Simulation summary

1. sapphire (Al$_2$O$_3$), calcium–hydrogen complex (Ca$_\text{Al}$–H$_\text{i}$), ground-state configuration in each charge state: hybrid DFT (HSE06) (remark: the supercell may bias an open shell's anisotropy; not checked against measurements) lowest principal value of the elastic dipole (positive if it expands the crystal) (charge +1, Fermi level at the valence band top) 17.0 eV, middle principal value of the elastic dipole (positive if it expands the crystal) (charge +1, Fermi level at the valence band top) 23.8 eV, highest principal value of the elastic dipole (positive if it expands the crystal) (charge +1, Fermi level at the valence band top) 28.6 eV